Calculated properties

Within DFT (PBEsol), Mo1 N2 Zr1 [P-6m2] (at 7.5 GPa) is found to have a volume per atom of 10.5 A^3/atom.

Within MACE-MPA-0 (machine-learned potential), ε-FeSi [P213] (at 8 GPa) is found to have a volume per atom of 10.3 A^3/atom.

cubic perovskite CsSrF3 was studied in DFT (PBE), where its volume per atom equals 22.9 A^3/atom.

Au4 Zn1 [R-3m] was studied in DFT (PBE), where its volume per atom equals 17.4 A^3/atom.

Ta2WCN2 [Amm2] (+3% uniaxial strain along [010]) was studied in DFT (PBE), where its volume per atom equals 11.7 A^3/atom.

Within PET-OMat-S (machine-learned potential), La2 O9 Ta2 [C2/m] is found to have a volume per atom of 15.1 A^3/atom.

Zn3SSeTe [Cm] (-1.6% uniaxial strain along [010]) was studied in MACE-MPA-0 (machine-learned potential), where its volume per atom equals 24.1 A^3/atom.

Within DFT (PBEsol), Mo1 Nb1 Si8 W2 [Cmmm] (+3% biaxial strain in the (100) plane) is found to have a volume per atom of 14.3 A^3/atom.